First-principles data

formula	case	theory	remark	surface stress f along the 5.08 Å cell axis (f > 0 for tension) [N/m]	surface stress in the in-plane direction orthogonal to the 5.08 Å edge of the surface cell (positive values tensile) [N/m]	absolute in-plane shear surface stress parallel to the 5.08 Å cell edge [N/m]
freestanding (112)-oriented tetragonal ZrO2 (P42/nmc) thin film with a thickness of 8 cation layers	indexed on a 3.6 × 3.6 × 5.2 Å cell, with 1 × (O replaced by NH) on each face per 37 Å² cell	r2SCAN+rVV10	not checked against measurements	-2.66	7.73	0.02